Calculated properties

## (101)-oriented alpha-cristobalite SiO2 with a silanol number of 4.9 OH/nm2 (all single silanols), reaction O-W(NtBu)2(NMe2)* + H2O2 → O-W(NtBu)2(OOH)* + HNMe2 (co-reactant's ligand exchange; following O-H* + W(NtBu)2(NMe2)2 → O-W(NtBu)2(NMe2)* + HNMe2; the grafted W is bonded to one O of the surface), 1.63 nm² cell
RPBE//r²SCAN+rVV10 results
remark: r2SCAN+rVV10 missed its lab check on barriers
activation energy Ea measured from the adsorbed state: 0.92 eV
energy of the transition state with respect to the infinitely separated reactants: 0.71 eV
ΔE‡_rev (adsorbed products → TS): 0.88 eV
largest energy rise from any state to any later state along the reaction coordinate, including product desorption: 0.92 eV

## Ge(110) with one F bonded to every outermost Ge atom, etch step (*Ge)(*GeF)2GeF + MeOH(g) → (*Ge)(*GeF)2Ge(OCH3) + HF(g) (MeOH replacing F), 1.36 nm² cell
ωB97M-V//r²SCAN+rVV10 results
remark: r2SCAN+rVV10 missed its lab check on barriers
Ea from the adsorbed state: 0.62 eV
ETS relative to the separated reactants: -0.13 eV
barrier for the reverse step, starting from an intermediate: 0.38 eV
maximum energy climb along the path through desorption, from any state to a later one: 0.65 eV